First-principles data

Q: What does PBE give for a substitutional Sb impurity at the Se site in Zn2SSe (P-4m2) (1-in-8 doping, with +3% equibiaxial strain parallel to (001))?
A: The calculated widest gap near the Fermi level is 0.964 eV and the calculated gap between filled and empty levels is 0.000 eV.